Computed values

The reaction Ru(tmm)(CO)3 → RuC6H6O2* + CO* (Ru(tmm)(CO)3 = tricarbonyl(trimethylenemethane)ruthenium) at a full inhibitor layer of butanethiol (bound by BuSH → C4H9S* + ½ H2; 5.0 per nm²), less one molecule per cell, on Mo(110), with half a layer of O in threefold hollows (2×1) (1.82 nm² cell) was studied in rev-vdW-DF2//r2SCAN+rVV10 (remark: not checked against measurements; a higher saddle may lie on the way; an unconfirmed saddle; the reference layer relaxed to a lower form), where its ETS − E(separated reactants) equals 1.92 eV, its ΔE‡ (from the adsorbed state) equals 2.30 eV and its TS energy on the inhibited surface relative to that on the uninhibited surface, each at its best site equals 2.14 eV.